Relaxed structures from a DFT study of interstitial O at the 1/2⟨111⟩ edge dislocation in Nb (Im-3m)

They can include metastable forms and reference structures, such as a clean host or a free molecule. Learned potentials proposed many of the starting structures, and made any amorphous part.

The defect in the dipole's cell (Nb414O), relaxed in PBEsol with the first 234 atoms held:
415
Lattice="32.6508 0 0 0.5205 27.8185 -2.6723 0 0 8.0168" pbc="T T T"
Nb 6.192 17.789 -1.361
Nb 14.759 22.342 -1.365
Nb 11.879 22.409 -1.353
Nb 14.924 26.809 -1.356
Nb 11.954 26.943 -1.353
Nb 9.033 27.004 -1.351
Nb 14.547 17.658 -1.321
Nb 8.995 17.804 -1.336
Nb 11.789 17.762 -1.32
Nb 6.155 22.422 -1.344
Nb 9.017 22.437 -1.348
Nb 6.121 26.969 -1.348
Nb 3.302 5.685 -0.053
Nb 6.39 5.885 -0.086
Nb 15.481 1.141 0.003
Nb 3.584 1.307 -0.032
Nb 12.477 1.31 0.004
Nb 6.557 1.438 -0.029
Nb 9.505 1.443 -0.002
Nb 21.5 5.403 -0.008
Nb 24.36 5.384 -0.013
Nb 18.624 5.462 0.002
Nb 30.104 5.469 -0.021
Nb 0.351 5.561 -0.037
Nb 15.724 5.557 0.021
Nb 12.765 5.692 0.037
Nb 21.573 10.046 -0.038
Nb 24.371 10.016 -0.019
Nb 27.172 10.042 0.006
Nb 18.805 10.137 -0.041
Nb 29.946 10.129 0.016
Nb 16.091 10.279 -0.03
Nb 32.67 10.267 0.012
Nb 2.693 10.448 0
Nb 13.425 10.468 -0.014
Nb 5.356 10.669 -0.003
Nb 10.761 10.688 -0.009
Nb 8.059 10.792 -0.005
Nb 16.256 15.135 0.001
Nb 13.566 15.306 0.016
Nb 5.293 15.411 -0.029
Nb 10.831 15.423 0.014
Nb 8.061 15.461 -0.008
Nb 8.063 20.132 -0.009
Nb 10.899 20.116 -0.001
Nb 13.72 20.061 -0.001
Nb 13.863 24.626 -0.031
Nb 8.065 24.728 -0.011
Nb 10.952 24.707 -0.021
Nb 9.659 5.895 0.06
Nb 4.67 8.166 1.25
Nb 7.227 8.385 1.241
Nb 17.57 3.249 1.349
Nb 2.482 3.455 1.286
Nb 5.515 3.633 1.29
Nb 8.533 3.694 1.328
Nb 20.587 7.726 1.312
Nb 23.418 7.691 1.316
Nb 26.255 7.699 1.328
Nb 29.085 7.746 1.334
Nb 17.778 7.8 1.318
Nb 31.895 7.833 1.331
Nb 15.009 7.916 1.344
Nb 2.006 7.959 1.305
Nb 20.691 12.442 1.295
Nb 17.977 12.588 1.302
Nb 1.711 12.812 1.332
Nb 15.299 12.77 1.318
Nb 4.395 12.996 1.317
Nb 12.624 12.958 1.338
Nb 7.131 13.103 1.322
Nb 9.905 13.091 1.343
Nb 15.454 17.611 1.349
Nb 7.125 17.8 1.319
Nb 9.928 17.796 1.343
Nb 15.723 22.312 1.301
Nb 7.11 22.431 1.327
Nb 9.97 22.432 1.323
Nb 12.837 22.391 1.317
Nb 15.924 26.755 1.314
Nb 12.938 26.906 1.319
Nb 7.095 26.991 1.324
Nb 10.002 26.994 1.32
Nb 14.587 3.4 1.363
Nb 11.556 3.588 1.361
Nb 12.324 8.103 1.392
Nb 9.76 8.363 1.449
Nb 12.713 17.734 1.354
Nb 4.579 1.356 2.639
Nb 7.54 1.46 2.65
Nb 31.067 5.497 2.647
Nb 1.327 5.598 2.631
Nb 4.307 5.744 2.611
Nb 7.445 5.911 2.619
Nb 22.504 10.029 2.639
Nb 19.723 10.1 2.63
Nb 16.988 10.227 2.637
Nb 6.213 15.436 2.649
Nb 14.843 24.587 2.638
Nb 11.918 24.685 2.648
Nb 16.484 1.085 2.673
Nb 13.477 1.254 2.675
Nb 10.491 1.409 2.674
Nb 19.585 5.438 2.669
Nb 22.454 5.392 2.662
Nb 25.314 5.388 2.658
Nb 28.182 5.424 2.655
Nb 16.697 5.521 2.687
Nb 13.761 5.641 2.702
Nb 10.708 5.841 2.738
Nb 25.306 10.019 2.662
Nb 28.101 10.064 2.683
Nb 30.86 10.171 2.688
Nb 0.913 10.322 2.68
Nb 14.311 10.4 2.653
Nb 3.578 10.52 2.668
Nb 11.655 10.622 2.663
Nb 6.257 10.727 2.669
Nb 8.96 10.781 2.669
Nb 17.146 15.073 2.667
Nb 14.467 15.253 2.684
Nb 11.748 15.392 2.689
Nb 8.987 15.458 2.673
Nb 14.654 20.033 2.669
Nb 6.172 20.118 2.656
Nb 9.008 20.131 2.667
Nb 11.842 20.102 2.672
Nb 6.139 24.705 2.668
Nb 9.026 24.729 2.659
Nb 5.519 8.267 3.889
Nb 18.552 3.208 4.018
Nb 15.587 3.345 4.031
Nb 3.492 3.516 3.958
Nb 12.568 3.525 4.036
Nb 6.523 3.672 3.973
Nb 9.539 3.677 4.014
Nb 21.529 7.71 3.985
Nb 24.364 7.689 3.992
Nb 27.2 7.711 4.003
Nb 18.711 7.77 3.987
Nb 30.025 7.771 4.008
Nb 0.172 7.871 3.996
Nb 15.926 7.873 4.006
Nb 2.905 8.016 3.965
Nb 13.208 8.029 4.043
Nb 8.07 8.384 3.988
Nb 18.876 12.534 3.97
Nb 16.19 12.708 3.986
Nb 2.602 12.876 4
Nb 13.518 12.897 4.004
Nb 5.299 13.046 3.986
Nb 8.057 13.111 4.001
Nb 10.819 13.059 4.019
Nb 16.354 17.561 4.016
Nb 13.632 17.699 4.026
Nb 5.261 17.772 3.977
Nb 8.06 17.805 4
Nb 10.86 17.782 4.021
Nb 8.063 22.436 3.999
Nb 10.923 22.423 3.994
Nb 13.797 22.369 3.985
Nb 16.925 26.699 3.984
Nb 5.144 26.94 3.997
Nb 13.928 26.86 3.991
Nb 8.065 27.003 3.995
Nb 10.976 26.972 3.992
Nb 10.613 8.295 4.126
Nb 17.484 1.03 5.343
Nb 14.479 1.197 5.348
Nb 5.571 1.402 5.312
Nb 11.483 1.362 5.349
Nb 8.523 1.462 5.334
Nb 20.543 5.418 5.339
Nb 23.407 5.386 5.333
Nb 29.142 5.445 5.326
Nb 32.032 5.528 5.313
Nb 2.31 5.639 5.299
Nb 5.342 5.82 5.266
Nb 23.437 10.02 5.318
Nb 26.24 10.027 5.343
Nb 20.645 10.069 5.304
Nb 17.893 10.18 5.306
Nb 15.199 10.337 5.321
Nb 1.804 10.383 5.349
Nb 12.541 10.544 5.335
Nb 4.464 10.599 5.34
Nb 9.86 10.743 5.339
Nb 7.158 10.771 5.339
Nb 18.036 15.011 5.334
Nb 4.376 15.377 5.312
Nb 7.136 15.454 5.328
Nb 15.585 20 5.336
Nb 7.117 20.128 5.332
Nb 9.954 20.126 5.343
Nb 12.782 20.083 5.344
Nb 15.83 24.543 5.306
Nb 7.102 24.72 5.337
Nb 9.988 24.722 5.328
Nb 12.888 24.658 5.317
Nb 17.661 5.49 5.352
Nb 14.746 5.596 5.37
Nb 11.752 5.76 5.393
Nb 8.58 5.912 5.356
Nb 29.026 10.093 5.359
Nb 31.768 10.217 5.36
Nb 15.363 15.196 5.351
Nb 9.91 15.445 5.353
Nb 12.66 15.353 5.362
Nb 1.477 3.4 6.634
Nb 4.504 3.579 6.631
Nb 3.794 8.084 6.621
Nb 6.368 8.347 6.551
Nb 19.78 12.485 6.64
Nb 19.529 3.174 6.687
Nb 16.581 3.294 6.699
Nb 13.58 3.459 6.709
Nb 10.547 3.64 6.699
Nb 7.53 3.692 6.659
Nb 19.647 7.746 6.658
Nb 22.473 7.699 6.658
Nb 25.31 7.691 6.669
Nb 28.143 7.726 6.677
Nb 16.848 7.834 6.669
Nb 30.961 7.8 6.679
Nb 1.093 7.912 6.66
Nb 14.101 7.968 6.701
Nb 8.903 8.386 6.742
Nb 17.082 12.647 6.652
Nb 14.409 12.833 6.669
Nb 3.497 12.938 6.667
Nb 11.725 13.014 6.689
Nb 6.211 13.083 6.66
Nb 8.982 13.107 6.681
Nb 11.458 8.194 6.768
Nb 30.642 17.424 -1.373
Nb 0.677 17.587 -1.381
Nb 3.412 17.714 -1.38
Nb 23.693 21.907 -1.354
Nb 20.599 22.1 -1.382
Nb 17.656 22.241 -1.375
Nb 30.156 22.163 -1.35
Nb 0.427 22.285 -1.363
Nb 3.292 22.37 -1.355
Nb 23.897 26.37 -1.35
Nb 20.928 26.487 -1.363
Nb 29.829 26.556 -1.362
Nb 17.925 26.651 -1.362
Nb 32.838 26.721 -1.351
Nb 3.175 26.865 -1.353
Nb 25.28 16.999 -1.324
Nb 22.572 17.096 -1.33
Nb 27.985 17.172 -1.349
Nb 19.906 17.309 -1.333
Nb 17.247 17.505 -1.329
Nb 26.998 21.956 -1.325
Nb 26.842 26.41 -1.345
Nb 21.864 19.583 -0.081
Nb 24.36 0.814 -0.017
Nb 21.445 0.86 -0.008
Nb 27.272 0.872 -0.023
Nb 18.483 0.983 -0.005
Nb 30.234 1 -0.026
Nb 0.582 1.149 -0.033
Nb 27.223 5.409 -0.018
Nb 24.369 14.691 -0.013
Nb 27.146 14.746 0.011
Nb 21.617 14.777 -0.025
Nb 18.925 14.947 -0.013
Nb 29.851 14.919 -0.012
Nb 32.517 15.109 -0.026
Nb 2.558 15.285 -0.035
Nb 24.406 19.381 -0.024
Nb 29.573 19.743 -0.011
Nb 19.234 19.815 -0.029
Nb 32.285 19.932 -0.03
Nb 2.417 20.035 -0.035
Nb 16.506 19.962 -0.012
Nb 5.232 20.104 -0.022
Nb 25.886 24.127 -0.002
Nb 22.846 24.16 -0.027
Nb 19.813 24.338 -0.046
Nb 28.949 24.334 -0.048
Nb 16.814 24.5 -0.042
Nb 31.955 24.47 -0.017
Nb 2.258 24.6 -0.01
Nb 5.174 24.686 -0.005
Nb 26.949 19.496 0.108
Nb 28.272 22.053 1.066
Nb 20.502 3.145 1.339
Nb 23.395 3.093 1.327
Nb 26.279 3.117 1.314
Nb 29.187 3.185 1.306
Nb 32.136 3.302 1.297
Nb 23.446 12.361 1.311
Nb 26.227 12.371 1.34
Nb 28.981 12.467 1.35
Nb 31.686 12.628 1.341
Nb 23.473 17.029 1.341
Nb 26.196 17.049 1.337
Nb 20.787 17.231 1.337
Nb 28.874 17.281 1.322
Nb 18.138 17.444 1.342
Nb 31.536 17.473 1.307
Nb 1.583 17.632 1.293
Nb 4.334 17.745 1.297
Nb 24.713 21.852 1.291
Nb 21.621 22.027 1.277
Nb 18.637 22.199 1.297
Nb 31.151 22.209 1.307
Nb 1.369 22.316 1.313
Nb 4.244 22.391 1.322
Nb 24.906 26.337 1.338
Nb 21.932 26.428 1.312
Nb 27.839 26.457 1.326
Nb 18.928 26.593 1.311
Nb 30.832 26.617 1.326
Nb 1.183 26.77 1.321
Nb 4.161 26.907 1.321
Nb 31.23 1.047 2.645
Nb 1.584 1.204 2.641
Nb 22.526 14.729 2.647
Nb 0.757 15.174 2.645
Nb 3.464 15.334 2.638
Nb 22.698 19.489 2.575
Nb 20.118 19.745 2.632
Nb 0.549 19.973 2.641
Nb 3.35 20.063 2.64
Nb 23.877 24.095 2.65
Nb 20.834 24.268 2.626
Nb 17.811 24.446 2.627
Nb 22.421 0.833 2.666
Nb 25.329 0.825 2.656
Nb 19.476 0.934 2.667
Nb 28.251 0.913 2.651
Nb 25.3 14.696 2.67
Nb 28.053 14.801 2.677
Nb 19.818 14.885 2.655
Nb 30.737 14.992 2.656
Nb 25.202 19.326 2.724
Nb 27.73 19.722 2.733
Nb 30.433 19.847 2.653
Nb 17.423 19.92 2.655
Nb 26.914 24.095 2.661
Nb 29.948 24.361 2.651
Nb 32.937 24.515 2.667
Nb 3.234 24.632 2.663
O 27.316 21.931 2.877
Nb 21.471 3.118 4.008
Nb 24.357 3.09 3.995
Nb 27.246 3.133 3.982
Nb 30.166 3.222 3.975
Nb 0.48 3.351 3.965
Nb 21.603 12.405 3.97
Nb 24.373 12.352 3.992
Nb 27.149 12.394 4.018
Nb 29.886 12.52 4.021
Nb 32.58 12.69 4.01
Nb 24.377 16.998 4.016
Nb 27.093 17.102 3.993
Nb 21.673 17.156 4.012
Nb 19.022 17.378 4.013
Nb 29.735 17.368 3.974
Nb 32.417 17.544 3.968
Nb 2.495 17.677 3.964
Nb 22.641 21.952 3.966
Nb 29.099 22.121 4.002
Nb 19.622 22.151 3.969
Nb 32.094 22.248 3.992
Nb 2.329 22.345 3.988
Nb 16.689 22.277 3.971
Nb 5.201 22.409 3.995
Nb 22.918 26.389 3.979
Nb 25.861 26.372 3.995
Nb 19.93 26.54 3.979
Nb 28.809 26.488 3.981
Nb 31.821 26.659 4.001
Nb 2.18 26.817 3.992
Nb 25.755 21.839 4.217
Nb 23.394 0.812 5.333
Nb 26.296 0.842 5.324
Nb 20.466 0.889 5.338
Nb 29.238 0.952 5.324
Nb 32.232 1.096 5.315
Nb 2.587 1.256 5.313
Nb 26.267 5.395 5.327
Nb 23.445 14.703 5.323
Nb 20.715 14.829 5.323
Nb 28.952 14.863 5.339
Nb 31.628 15.052 5.323
Nb 1.656 15.233 5.311
Nb 23.556 19.437 5.268
Nb 20.998 19.668 5.291
Nb 18.337 19.871 5.321
Nb 31.352 19.901 5.312
Nb 1.484 20.007 5.305
Nb 4.291 20.087 5.316
Nb 24.849 24.138 5.35
Nb 21.834 24.216 5.306
Nb 18.815 24.396 5.294
Nb 30.94 24.398 5.321
Nb 1.281 24.558 5.333
Nb 4.208 24.66 5.336
Nb 26.224 14.709 5.352
Nb 28.664 19.701 5.388
Nb 27.895 24.24 5.357
Nb 26.093 19.373 5.469
Nb 31.146 3.257 6.645
Nb 22.522 12.379 6.648
Nb 22.433 3.105 6.677
Nb 25.316 3.1 6.664
Nb 28.212 3.155 6.652
Nb 25.299 12.355 6.675
Nb 28.067 12.424 6.694
Nb 30.789 12.57 6.69
Nb 0.82 12.75 6.679

The defect in the dipole's cell (Nb414O), relaxed in PBEsol with the first 228 atoms held:
415
Lattice="32.6508 0 0 0.5205 27.8185 -2.6723 0 0 8.0168" pbc="T T T"
Nb 3.41 17.716 -1.375
Nb 6.192 17.789 -1.361
Nb 11.879 22.409 -1.353
Nb 11.954 26.943 -1.353
Nb 9.033 27.004 -1.351
Nb 8.995 17.804 -1.336
Nb 11.789 17.762 -1.32
Nb 3.279 22.367 -1.34
Nb 6.155 22.422 -1.344
Nb 9.017 22.437 -1.348
Nb 3.171 26.859 -1.346
Nb 6.121 26.969 -1.348
Nb 3.302 5.685 -0.053
Nb 6.39 5.885 -0.086
Nb 0.581 1.146 -0.026
Nb 3.584 1.307 -0.032
Nb 12.477 1.31 0.004
Nb 6.557 1.438 -0.029
Nb 9.505 1.443 -0.002
Nb 18.624 5.462 0.002
Nb 30.104 5.469 -0.021
Nb 0.351 5.561 -0.037
Nb 15.724 5.557 0.021
Nb 12.765 5.692 0.037
Nb 21.573 10.046 -0.038
Nb 24.371 10.016 -0.019
Nb 27.172 10.042 0.006
Nb 18.805 10.137 -0.041
Nb 29.946 10.129 0.016
Nb 16.091 10.279 -0.03
Nb 32.67 10.267 0.012
Nb 2.693 10.448 0
Nb 13.425 10.468 -0.014
Nb 5.356 10.669 -0.003
Nb 10.761 10.688 -0.009
Nb 8.059 10.792 -0.005
Nb 32.517 15.11 -0.025
Nb 2.559 15.285 -0.034
Nb 13.566 15.306 0.016
Nb 5.293 15.411 -0.029
Nb 10.831 15.423 0.014
Nb 8.061 15.461 -0.008
Nb 2.405 20.04 -0.023
Nb 5.227 20.105 -0.019
Nb 8.063 20.132 -0.009
Nb 10.899 20.116 -0.001
Nb 5.172 24.683 -0.001
Nb 8.065 24.728 -0.011
Nb 10.952 24.707 -0.021
Nb 9.659 5.895 0.06
Nb 4.67 8.166 1.25
Nb 7.227 8.385 1.241
Nb 32.135 3.3 1.299
Nb 2.482 3.455 1.286
Nb 5.515 3.633 1.29
Nb 8.533 3.694 1.328
Nb 20.587 7.726 1.312
Nb 23.418 7.691 1.316
Nb 26.255 7.699 1.328
Nb 29.085 7.746 1.334
Nb 17.778 7.8 1.318
Nb 31.895 7.833 1.331
Nb 15.009 7.916 1.344
Nb 2.006 7.959 1.305
Nb 28.975 12.471 1.346
Nb 17.977 12.588 1.302
Nb 31.684 12.628 1.341
Nb 1.711 12.812 1.332
Nb 15.299 12.77 1.318
Nb 4.395 12.996 1.317
Nb 12.624 12.958 1.338
Nb 7.131 13.103 1.322
Nb 9.905 13.091 1.343
Nb 1.579 17.634 1.296
Nb 4.333 17.747 1.3
Nb 7.125 17.8 1.319
Nb 9.928 17.796 1.343
Nb 4.239 22.39 1.33
Nb 7.11 22.431 1.327
Nb 9.97 22.432 1.323
Nb 4.16 26.903 1.324
Nb 12.938 26.906 1.319
Nb 7.095 26.991 1.324
Nb 10.002 26.994 1.32
Nb 14.587 3.4 1.363
Nb 11.556 3.588 1.361
Nb 12.324 8.103 1.392
Nb 9.76 8.363 1.449
Nb 12.713 17.734 1.354
Nb 1.583 1.199 2.643
Nb 4.579 1.356 2.639
Nb 7.54 1.46 2.65
Nb 31.067 5.497 2.647
Nb 1.327 5.598 2.631
Nb 4.307 5.744 2.611
Nb 7.445 5.911 2.619
Nb 22.504 10.029 2.639
Nb 19.723 10.1 2.63
Nb 16.988 10.227 2.637
Nb 0.761 15.171 2.644
Nb 3.465 15.334 2.638
Nb 6.213 15.436 2.649
Nb 3.344 20.066 2.65
Nb 11.918 24.685 2.648
Nb 13.477 1.254 2.675
Nb 10.491 1.409 2.674
Nb 28.182 5.424 2.655
Nb 16.697 5.521 2.687
Nb 13.761 5.641 2.702
Nb 10.708 5.841 2.738
Nb 25.306 10.019 2.662
Nb 28.101 10.064 2.683
Nb 30.86 10.171 2.688
Nb 0.913 10.322 2.68
Nb 14.311 10.4 2.653
Nb 3.578 10.52 2.668
Nb 11.655 10.622 2.663
Nb 6.257 10.727 2.669
Nb 8.96 10.781 2.669
Nb 14.467 15.253 2.684
Nb 11.748 15.392 2.689
Nb 8.987 15.458 2.673
Nb 6.172 20.118 2.656
Nb 9.008 20.131 2.667
Nb 11.842 20.102 2.672
Nb 3.228 24.626 2.676
Nb 6.139 24.705 2.668
Nb 9.026 24.729 2.659
Nb 5.519 8.267 3.889
Nb 0.478 3.348 3.967
Nb 3.492 3.516 3.958
Nb 12.568 3.525 4.036
Nb 6.523 3.672 3.973
Nb 9.539 3.677 4.014
Nb 21.529 7.71 3.985
Nb 24.364 7.689 3.992
Nb 27.2 7.711 4.003
Nb 18.711 7.77 3.987
Nb 30.025 7.771 4.008
Nb 0.172 7.871 3.996
Nb 15.926 7.873 4.006
Nb 2.905 8.016 3.965
Nb 13.208 8.029 4.043
Nb 8.07 8.384 3.988
Nb 18.876 12.534 3.97
Nb 29.883 12.518 4.019
Nb 16.19 12.708 3.986
Nb 32.579 12.689 4.011
Nb 2.602 12.876 4
Nb 13.518 12.897 4.004
Nb 5.299 13.046 3.986
Nb 8.057 13.111 4.001
Nb 10.819 13.059 4.019
Nb 2.492 17.678 3.969
Nb 13.632 17.699 4.026
Nb 5.261 17.772 3.977
Nb 8.06 17.805 4
Nb 10.86 17.782 4.021
Nb 5.198 22.408 4.001
Nb 8.063 22.436 3.999
Nb 10.923 22.423 3.994
Nb 2.176 26.812 4.002
Nb 5.144 26.94 3.997
Nb 8.065 27.003 3.995
Nb 10.976 26.972 3.992
Nb 10.613 8.295 4.126
Nb 2.585 1.254 5.315
Nb 5.571 1.402 5.312
Nb 11.483 1.362 5.349
Nb 8.523 1.462 5.334
Nb 29.142 5.445 5.326
Nb 32.032 5.528 5.313
Nb 2.31 5.639 5.299
Nb 5.342 5.82 5.266
Nb 23.437 10.02 5.318
Nb 26.24 10.027 5.343
Nb 20.645 10.069 5.304
Nb 17.893 10.18 5.306
Nb 15.199 10.337 5.321
Nb 1.804 10.383 5.349
Nb 12.541 10.544 5.335
Nb 4.464 10.599 5.34
Nb 9.86 10.743 5.339
Nb 7.158 10.771 5.339
Nb 1.658 15.23 5.313
Nb 4.376 15.377 5.312
Nb 7.136 15.454 5.328
Nb 4.285 20.088 5.324
Nb 7.117 20.128 5.332
Nb 9.954 20.126 5.343
Nb 12.782 20.083 5.344
Nb 4.203 24.656 5.346
Nb 7.102 24.72 5.337
Nb 9.988 24.722 5.328
Nb 17.661 5.49 5.352
Nb 14.746 5.596 5.37
Nb 11.752 5.76 5.393
Nb 8.58 5.912 5.356
Nb 29.026 10.093 5.359
Nb 31.768 10.217 5.36
Nb 15.363 15.196 5.351
Nb 9.91 15.445 5.353
Nb 12.66 15.353 5.362
Nb 1.477 3.4 6.634
Nb 4.504 3.579 6.631
Nb 3.794 8.084 6.621
Nb 6.368 8.347 6.551
Nb 13.58 3.459 6.709
Nb 10.547 3.64 6.699
Nb 7.53 3.692 6.659
Nb 19.647 7.746 6.658
Nb 22.473 7.699 6.658
Nb 25.31 7.691 6.669
Nb 28.143 7.726 6.677
Nb 16.848 7.834 6.669
Nb 30.961 7.8 6.679
Nb 1.093 7.912 6.66
Nb 14.101 7.968 6.701
Nb 8.903 8.386 6.742
Nb 17.082 12.647 6.652
Nb 30.786 12.571 6.689
Nb 0.82 12.751 6.68
Nb 14.409 12.833 6.669
Nb 3.497 12.938 6.667
Nb 11.725 13.014 6.689
Nb 6.211 13.083 6.66
Nb 8.982 13.107 6.681
Nb 11.458 8.194 6.768
Nb 30.642 17.417 -1.361
Nb 0.672 17.587 -1.375
Nb 20.682 22.085 -1.415
Nb 17.687 22.235 -1.39
Nb 14.764 22.341 -1.371
Nb 23.897 26.444 -1.382
Nb 20.895 26.53 -1.397
Nb 17.906 26.653 -1.374
Nb 14.922 26.804 -1.36
Nb 25.278 17.014 -1.341
Nb 22.577 17.083 -1.341
Nb 27.984 17.194 -1.341
Nb 19.901 17.3 -1.338
Nb 17.241 17.506 -1.333
Nb 14.545 17.66 -1.321
Nb 23.915 21.944 -1.3
Nb 27.1 21.975 -1.255
Nb 30.119 22.172 -1.312
Nb 33.042 22.282 -1.325
Nb 26.843 26.42 -1.333
Nb 29.824 26.557 -1.324
Nb 32.83 26.712 -1.332
Nb 22.706 24.404 -0.164
Nb 21.834 19.553 -0.118
Nb 19.236 19.813 -0.05
Nb 19.814 24.335 -0.074
Nb 16.841 24.491 -0.057
Nb 24.354 0.835 -0.021
Nb 21.428 0.891 -0.022
Nb 27.273 0.871 -0.015
Nb 18.467 0.984 -0.008
Nb 30.232 0.994 -0.016
Nb 15.474 1.139 0.001
Nb 21.498 5.408 -0.01
Nb 24.363 5.388 -0.012
Nb 27.227 5.409 -0.017
Nb 24.375 14.69 -0.016
Nb 27.143 14.748 0.005
Nb 21.616 14.773 -0.03
Nb 18.92 14.945 -0.016
Nb 29.847 14.921 -0.013
Nb 16.252 15.136 0.001
Nb 24.372 19.401 0.013
Nb 29.535 19.782 0.025
Nb 32.262 19.934 -0.01
Nb 16.513 19.968 -0.021
Nb 13.72 20.063 -0.003
Nb 25.841 24.119 0.035
Nb 28.912 24.302 0.033
Nb 31.931 24.462 0.027
Nb 2.25 24.592 0.009
Nb 13.869 24.623 -0.035
Nb 26.935 19.49 0.11
O 23.869 22.928 0.701
Nb 21.828 22.031 1.232
Nb 23.396 3.112 1.329
Nb 26.287 3.115 1.316
Nb 20.491 3.165 1.333
Nb 29.19 3.185 1.308
Nb 17.56 3.257 1.346
Nb 20.687 12.44 1.296
Nb 23.443 12.359 1.308
Nb 26.223 12.37 1.336
Nb 23.467 17.024 1.323
Nb 26.188 17.036 1.325
Nb 20.781 17.215 1.336
Nb 28.877 17.267 1.327
Nb 18.131 17.444 1.335
Nb 31.532 17.475 1.307
Nb 15.45 17.615 1.348
Nb 18.684 22.189 1.274
Nb 1.353 22.313 1.339
Nb 15.732 22.311 1.295
Nb 12.839 22.392 1.314
Nb 24.86 26.385 1.334
Nb 27.816 26.441 1.336
Nb 21.891 26.503 1.323
Nb 18.922 26.598 1.302
Nb 30.821 26.608 1.347
Nb 1.179 26.765 1.335
Nb 15.925 26.752 1.312
Nb 28.183 22.047 1.395
Nb 31.093 22.208 1.365
Nb 25.318 21.681 1.492
Nb 22.529 14.732 2.645
Nb 22.684 19.468 2.556
Nb 20.125 19.726 2.603
Nb 17.434 19.923 2.639
Nb 23.885 24.089 2.607
Nb 20.86 24.262 2.605
Nb 17.834 24.425 2.615
Nb 14.848 24.581 2.631
Nb 25.324 0.838 2.66
Nb 22.405 0.877 2.658
Nb 28.252 0.906 2.663
Nb 19.449 0.967 2.661
Nb 31.23 1.042 2.654
Nb 16.469 1.091 2.672
Nb 19.582 5.446 2.668
Nb 22.455 5.401 2.662
Nb 25.318 5.392 2.658
Nb 25.308 14.689 2.666
Nb 28.053 14.793 2.675
Nb 19.814 14.88 2.652
Nb 30.737 14.986 2.655
Nb 17.143 15.074 2.669
Nb 27.754 19.637 2.744
Nb 30.427 19.839 2.689
Nb 0.537 19.976 2.655
Nb 14.654 20.035 2.666
Nb 26.897 24.161 2.714
Nb 29.932 24.361 2.712
Nb 32.931 24.509 2.691
Nb 25.216 19.293 2.802
Nb 19.68 22.133 3.931
Nb 21.47 3.139 4.001
Nb 24.366 3.104 3.998
Nb 27.25 3.132 3.986
Nb 18.545 3.216 4.013
Nb 30.164 3.217 3.979
Nb 15.581 3.347 4.031
Nb 21.603 12.406 3.97
Nb 24.372 12.352 3.989
Nb 27.148 12.392 4.017
Nb 24.381 16.994 4.006
Nb 21.675 17.147 4.006
Nb 27.102 17.104 4.006
Nb 29.752 17.349 3.992
Nb 19.014 17.368 4.008
Nb 32.421 17.537 3.973
Nb 16.349 17.563 4.016
Nb 22.765 21.925 3.973
Nb 32.075 22.248 4.031
Nb 2.318 22.341 4.008
Nb 16.705 22.27 3.958
Nb 13.798 22.367 3.98
Nb 22.897 26.42 3.978
Nb 25.835 26.363 4.003
Nb 19.918 26.537 3.958
Nb 28.814 26.496 4.015
Nb 16.917 26.693 3.976
Nb 31.826 26.659 4.015
Nb 13.927 26.856 3.987
Nb 29.127 22.128 4.067
Nb 26.04 21.886 4.162
Nb 20.978 19.639 5.247
Nb 21.87 24.21 5.235
Nb 23.385 0.834 5.329
Nb 26.295 0.837 5.327
Nb 20.443 0.913 5.327
Nb 29.241 0.947 5.332
Nb 17.469 1.034 5.342
Nb 32.232 1.094 5.322
Nb 14.474 1.196 5.347
Nb 20.542 5.422 5.338
Nb 23.409 5.388 5.334
Nb 26.271 5.397 5.329
Nb 23.453 14.707 5.322
Nb 26.229 14.71 5.35
Nb 20.713 14.824 5.318
Nb 28.95 14.862 5.341
Nb 18.032 15.009 5.336
Nb 31.629 15.048 5.324
Nb 23.531 19.45 5.297
Nb 18.344 19.874 5.304
Nb 31.343 19.891 5.345
Nb 1.47 20.009 5.322
Nb 15.588 20.003 5.332
Nb 24.875 24.13 5.34
Nb 18.842 24.375 5.272
Nb 15.838 24.534 5.293
Nb 12.889 24.655 5.315
Nb 28.644 19.717 5.388
Nb 27.9 24.237 5.39
Nb 30.939 24.414 5.378
Nb 1.27 24.554 5.358
Nb 26.071 19.433 5.489
Nb 31.147 3.258 6.648
Nb 22.521 12.379 6.645
Nb 19.778 12.485 6.64
Nb 22.431 3.113 6.674
Nb 25.323 3.103 6.664
Nb 19.519 3.184 6.683
Nb 28.216 3.153 6.654
Nb 16.575 3.297 6.698
Nb 25.299 12.357 6.671
Nb 28.066 12.425 6.692
